DFT results

ωB97X-D3(BJ) predicts that the gas-phase protolysis Pt(CH3)3Cp + CH3OH → Pt(CH3O)(CH3)3 + CpH has an entropy change of the reaction at 298 K and 1 bar of 14.0 J/(mol K) and a zero-point vibrational energy contribution to the heat of reaction of -3.3 kJ mol⁻¹. ωB97X-D3(BJ) gives the gas-phase formation of Pt(OH)₂(CO)₂ and HCl from Pt(OH)Cl(CO)₂ and H₂O by protonolysis an entropy change of the reaction at 298 K and 1 bar of -0.3 J/(mol K) and a zero-point vibrational energy contribution to the heat of reaction of -5.4 kJ mol⁻¹. ωB97X-D3(BJ) predicts that the gas-phase oxidative addition Pt(acac)2 + CH4 → PtH(acac)2(CH3) (acac: acetylacetonate) has an entropy change of the reaction at 298 K and 1 bar of -120.4 J/(mol K) and a zero-point vibrational energy contribution to the heat of reaction of 3.9 kJ mol⁻¹. ωB97X-D3(BJ) gives the gas-phase formation of V(HCOO)Cl₃ and HCl from VCl₄ and HCOOH by protonolysis an entropy change of the reaction at 298 K and 1 bar of -13.6 J/(mol K) and a zero-point vibrational energy contribution to the heat of reaction of -11.0 kJ mol⁻¹. ωB97X-D3(BJ) (ωB97X-V for some structures) gives the gas-phase addition MoO₂(C5H7O2)2 + CH₃OH → MoO(CH₃O)(C5H7O2)2(OH) (acac: acetylacetonate) an entropy change of the reaction at 298 K and 1 bar of -161.9 J/(mol K) and a zero-point vibrational energy contribution to the heat of reaction of -0.2 kJ mol⁻¹. ωB97X-D3(BJ) gives the gas-phase formation of Ti(OH)₂F₂ and HF from Ti(OH)F₃ and H₂O by protonolysis an entropy change of the reaction at 298 K and 1 bar of 3.9 J/(mol K) and a zero-point vibrational energy contribution to the heat of reaction of -4.2 kJ mol⁻¹. ωB97X-D3(BJ) predicts that the gas-phase oxygen atom transfer reaction Ir(CH₂CHCH₂)(CO)₂ + N₂O → IrO(CH₂CHCH₂)(CO)₂ + N₂ has an entropy change of the reaction at 298 K and 1 bar of 16.3 J/(mol K) and a zero-point vibrational energy contribution to the heat of reaction of -6.7 kJ mol⁻¹. ωB97X-D3(BJ) predicts that the gas-phase oxidative addition Rh(EtCp)(CO) + CH3CH2I → Rh(C2H5)(EtCp)I(CO) has an entropy change of the reaction at 298 K and 1 bar of -194.9 J/(mol K) and a zero-point vibrational energy contribution to the heat of reaction of 8.5 kJ mol⁻¹. ωB97X-D3(BJ) gives the gas-phase oxidative addition Cu(hfac) + CH3OH → CuH(CH3O)(hfac) (hfac: hexafluoroacetylacetonate) (remark: a species has a lower, rearranged form) an entropy change of the reaction at 298 K and 1 bar of -166.1 J/(mol K) and a zero-point vibrational energy contribution to the heat of reaction of -2.9 kJ mol⁻¹. ωB97X-D3(BJ) gives the gas-phase ligand exchange Hf(N(CH3)2)3Cp + AlH3 → HfH(N(CH3)2)2Cp + AlH2(N(CH3)2) an entropy change of the reaction at 298 K and 1 bar of 15.9 J/(mol K) and a zero-point vibrational energy contribution to the heat of reaction of 6.9 kJ mol⁻¹. ωB97X-D3(BJ) predicts that Rh(C₂H₄)₂(acac) + CH₄ → RhH(C₂H₄)₂(acac)(CH₃) (gas phase, oxidative addition) (acac: acetylacetonate) (remark: a species has a lower, rearranged form) has an entropy change of the reaction at 298 K and 1 bar of -119.6 J/(mol K) and a zero-point vibrational energy contribution to the heat of reaction of 1.5 kJ mol⁻¹. ωB97X-D3(BJ) predicts that the bimolecular gas-phase exchange MoOF₄ + SiH₂I₂ → MoOF₃I + SiH₂FI has an entropy change of the reaction at 298 K and 1 bar of 18.5 J/(mol K) and a zero-point vibrational energy contribution to the heat of reaction of 0.5 kJ mol⁻¹. ωB97X-D3(BJ) predicts that the gas-phase formation of Nb(HCOO)(CH₃)₃Cl and HCl from Nb(CH₃)₃Cl₂ and HCOOH by protonolysis has an entropy change of the reaction at 298 K and 1 bar of -34.2 J/(mol K) and a zero-point vibrational energy contribution to the heat of reaction of -7.7 kJ mol⁻¹. ωB97X-D3(BJ) predicts that the gas-phase ligand exchange PtH(MeCp)(CH3)2 + AlH3 → PtH2(MeCp)(CH3) + AlH2(CH3) has an entropy change of the reaction at 298 K and 1 bar of 21.1 J/(mol K) and a zero-point vibrational energy contribution to the heat of reaction of 1.9 kJ mol⁻¹. ωB97X-D3(BJ) gives the bimolecular gas-phase exchange InH(CH₃)₂ + AlH₃ → InH₂(CH₃) + AlH₂(CH₃) an entropy change of the reaction at 298 K and 1 bar of 20.7 J/(mol K) and a zero-point vibrational energy contribution to the heat of reaction of -0.3 kJ mol⁻¹. ωB97X-D3(BJ) predicts that the gas-phase formation of Sn(NH₂NH)(CH₃)₃ and CH₄ from Sn(CH₃)₄ and N₂H₄ by protonolysis has an entropy change of the reaction at 298 K and 1 bar of -2.3 J/(mol K) and a zero-point vibrational energy contribution to the heat of reaction of -4.8 kJ mol⁻¹. ωB97X-D3(BJ) gives the bimolecular gas-phase exchange WOCl₄ + In(CH₃)₃ → WO(CH₃)Cl₃ + In(CH₃)₂Cl an entropy change of the reaction at 298 K and 1 bar of 1.0 J/(mol K) and a zero-point vibrational energy contribution to the heat of reaction of 5.2 kJ mol⁻¹. ωB97X-D3(BJ) gives the gas-phase silylation Sn(N(CH3)2)4 + SiH4 → Sn(N(CH3)2)3(SiH3) + HN(CH3)2 an entropy change of the reaction at 298 K and 1 bar of 48.7 J/(mol K) and a zero-point vibrational energy contribution to the heat of reaction of 10.4 kJ mol⁻¹. ωB97X-D3(BJ) gives the gas-phase protolysis Ti(N(CH3)2)2Cl2 + HI → Ti(N(CH3)2)2ClI + HCl an entropy change of the reaction at 298 K and 1 bar of -6.3 J/(mol K) and a zero-point vibrational energy contribution to the heat of reaction of 2.7 kJ mol⁻¹. ωB97X-D3(BJ) gives Sn(CH₃)₄ + NH₂ → Sn(CH₂)(CH₃)₃ + NH₃ (abstraction, gas phase) an entropy change of the reaction at 298 K and 1 bar of 32.1 J/(mol K) and a zero-point vibrational energy contribution to the heat of reaction of 3.6 kJ mol⁻¹. ωB97X-D3(BJ) predicts that the bimolecular gas-phase exchange PtF₆ + In(CH₃)₃ → Pt(CH₃)F₅ + In(CH₃)₂F (remark: a species has a lower, rearranged form; a species is a high-lying triplet, not what would really form) has an entropy change of the reaction at 298 K and 1 bar of 31.8 J/(mol K) and a zero-point vibrational energy contribution to the heat of reaction of 1.6 kJ mol⁻¹. ωB97X-D3(BJ) predicts that the gas-phase reaction between SiH(CH₃)₃ and GeH₂ yielding the insertion product CH₃GeH₂SiH(CH₃)CH₃ has an entropy change of the reaction at 298 K and 1 bar of -142.1 J/(mol K) and a zero-point vibrational energy contribution to the heat of reaction of 13.9 kJ mol⁻¹. ωB97X-D3(BJ) predicts that the gas-phase abstraction Ru(CH2CHCH2)2(cod) + OH → Ru(cyclo[CH2CH2CHCHCH2CHCHCH])(CH2CHCH2)2 + H2O (cod: 1,5-cyclooctadiene) has an entropy change of the reaction at 298 K and 1 bar of 32.2 J/(mol K) and a zero-point vibrational energy contribution to the heat of reaction of -6.6 kJ mol⁻¹. ωB97X-D3(BJ) predicts that the bimolecular gas-phase exchange WHCl₅ + SiH₄ → WH₂Cl₄ + SiH₃Cl has an entropy change of the reaction at 298 K and 1 bar of 14.7 J/(mol K) and a zero-point vibrational energy contribution to the heat of reaction of 3.4 kJ mol⁻¹.